| formula | space group | method | remark | onset of direct absorption at 1 per μm [eV] | theoretical onset above band gap [eV] | onset of direct absorption at 10 per μm [eV] | direct absorption at 589 nm [per μm] | efficiency of an ideal solar cell 0.5 μm thick by direct absorption [%] |
|---|---|---|---|---|---|---|---|---|
| rhombohedral Rb4Pr3BiS8 | R-3m | r2SCAN+rVV10 shifted to the HSE06 gap | 4f levels left out | 3.47 | 0.37 | 3.86 | 0.00 | 1.3 |